Simulation summary

| Crystal | System | Functional | Remark | Activation energy from the adsorbed reactant [eV] | ΔΔE_TS (covered − clean, each vs. gas phase) [eV] |
|---|---|---|---|---|---|
| step 1,3-cyclohexadiene* → cyclo[CH2CHCHCHCHCH]* + H* on Mo(110) bearing a precoverage of 1.8 CH2CHCHCH2 per nm² | 1.12 nm² cell, chd: 1,3-cyclohexadiene | r²SCAN+rVV10//rev-vdW-DF2 | the same calculation in rev-vdW-DF2 missed its lab check on clean surfaces' barriers; the layer has a lower arrangement that the search missed | 0.21 | 0.28 |